Calculated properties

With PBEsol on HSE06 geometries, we obtain for W_In in indium gallium zinc oxide (InGaZnO4) (space group P2/m, No. 10) (Ga and Zn ordered in rows, charge +2, spin 1/2, on the In site with 6 O at a mean 2.19 Å, about Ci symmetry, nucleus: O with 1 Ga at 2.03 Å, 1 W at 2.04 Å and 2 In at 2.29 to 2.30 Å, 2.04 Å from the atom with the most spin, mean of 2 alike) (remark: sensitive to the k-mesh) a ¹⁷O Fermi contact term of -8.12 MHz, an A_dip(¹⁷O) (A∥ = A_iso + 2A_dip) of -2.97 MHz, a CQ(¹⁷O) of 1.25 MHz and an integrated spin magnetization in the atom's Voronoi volume of 0.036 electrons.